With r²SCAN, we obtain for Al₂Mg₂La (I4/mmm, No. 139) a permittivity at 633 nm (ε1) of -2.8 and a permittivity at 633 nm (ε2) of 22.
With r²SCAN, we obtain for ScHf4Co5 (P4/mmm) a nearest neighbours (Hf–Co) of 2.69 Å and a nearest neighbours (Sc–Co) of 2.79 Å.
With r²SCAN, we obtain for SnPtSm (Pnma, No. 62) a plasma frequency of 3.55 eV, a rms Fermi velocity of 4.71 ×10⁵ m/s, a resistivity times mean free path of 19.8 ×10⁻¹⁶ Ω m², a lowest plasma frequency of 2.89 eV, a highest plasma frequency of 4.49 eV and a resistivity times mean free path along best axis of 11.9 ×10⁻¹⁶ Ω m².
Calculations on Sr4Rh2Ga3 (C2/m) with r²SCAN yield a reflectance (450 nm) of 42 %, a reflectance (550 nm) of 46 %, a reflectance (633 nm) of 54 % and a reflectance (650 nm) of 56 %.
Calculations on Al₄Ta₂C₅ (R-3m, No. 166) with r²SCAN yield a nearest neighbours (Al–C) of 1.91 Å and a nearest neighbours (Ta–C) of 2.23 Å.
With r2SCAN+rVV10 shifted to the HSE06 gap, we obtain for K3H2I3 (C2/m) a refractive index at 589 nm (at 18° from c) of 1.69, a refractive index at 589 nm (along b) of 1.70 and a refractive index at 589 nm (at 29° from a) of 1.72.
With r²SCAN, we obtain for Al₂Au₈La (P-1, No. 2) a field gradient Vzz (La) of -2.53 ×10²¹ V/m², a field gradient's asymmetry (La) of 0.85, a quadrupole coupling size (La) of 12.6 MHz, a highest NQR line (La) of 2.49 MHz, a field gradient Vzz (Al) of 1.47 ×10²¹ V/m² and a field gradient's asymmetry (Al) of 0.97.
With r²SCAN, we obtain for Er₂Mo₃O₁₀(SeO₃)₂·H₂O (P2₁/m, No. 11) (remark: 4f levels left out) a gap slope with pressure of -38.6 meV/GPa, a computed gap slope with log volume of 3.01 eV, a computed least direct gap slope with log volume of 2.76 eV and a hydrostatic bulk modulus of 77.9 GPa.
With r2SCAN+U, we obtain for RbCdUBr6 (P-31c) an electrons per atom (filled shells, Rb 4p) of 6.0, a band centre from the valence band top (filled shells, Rb 4p) of -11.26 eV, an electrons per atom (filled shells, Cd 4d) of 10, a band centre from the valence band top (filled shells, Cd 4d) of -9.06 eV, an electrons per atom (filled shells, U 6d) of 1.7 and an electrons per atom (filled shells, U 5f) of 3.2.
With r²SCAN, we obtain for CoTi₂ (Fd-3m, No. 227) a formation energy of -0.21 eV per atom.
With r2SCAN+U, we obtain for quadruple perovskite DyCu3Fe4O12 (Im-3) a mean electron effective mass of 13.00 electron masses.
Calculations on MoWMg₂N₄ (P-6m2, No. 187) with r²SCAN yield a field gradient Vzz (Mo) of -4.47 ×10²¹ V/m², a field gradient's asymmetry (Mo) of 0.00, a quadrupole coupling size (Mo) of 2.38 MHz and a highest NQR line (Mo) of 0.713 MHz.